PBEsol ΔSCF on r2SCAN+rVV10 geometries predicts that a surface Hf atom (bonded to 6 O, and to N of the adsorbate; 3.2 Å below the adsorbate-free surface's top heavy atom) beside intact adsorbed NH3 on OH-terminated amorphous HfO₂ (6.7 OH nm⁻²) (θ = 0.84 nm⁻²) (remark: its lab check passed, but had no case like this; one small patch, and a learned potential made the glass; its calibration, in a metal, may not carry over; less sure for a transition metal in a compound) has a Hf 4f7/2 BE (vs. E_vac of the adsorbate-free surface, one-point calibration to experiment) of 20.41 eV.